Simulation summary

We ran HSEsol on orthorhombic scandium niobate in Cmc21 (+1.6% biaxial strain in the (001) plane) and found that its lowest optical phonon at the zone centre (negative if imaginary) is -39.23 cm⁻¹.
We ran rVV10+U on defect chalcopyrite manganese thiogallate (+1.5% biaxial strain in the (001) plane) and found that its net magnetic moment is 0.71 μB/atom.
When rhombohedral cesium hexachloroantimonate in R-3 (-2.4% biaxial strain in the (0001) plane) is calculated with WC, the calculated smallest direct gap is 2.144 eV.
We ran PBEsol on LaInTe2 in R3m (+2% uniaxial strain along [11-20]) and found that its volume is 36.1 Å³/atom.